First-principles data

* tetragonal MgNiF4 [I41md, No. 109]: r2SCAN+U hull distance 1 meV per atom, volumetric mass density 4.00 g/cm3
* triclinic Sr3MnN4 [P1, No. 1]: HSE ε∞ 6.29, refractive index 2.51, optical anisotropy Δn 0.196, reflectance R (hν < Eg) 0.185, αe 20.1 Å³ per formula unit
* Sm2SCl4 [C2/c], electrons: HSE S (900 K, doping 1e+18 cm⁻³) -780 μV K⁻¹, S (900 K, doping 1e+19 cm⁻³) -582 μV K⁻¹, S (900 K, doping 1e+20 cm⁻³) -384 μV K⁻¹, S (900 K, doping 1e+21 cm⁻³) -185 μV K⁻¹
* tetragonal Cu2GaAlTe4 [I-42m, No. 121]: r2SCAN+rVV10 and r2SCAN maximum squared thickness-shear coupling factor 0.1 %, highest transverse thin-film piezoelectric coefficient e31,f 0.08 C/m², highest piezoelectric harvester figure of merit 0.1 GPa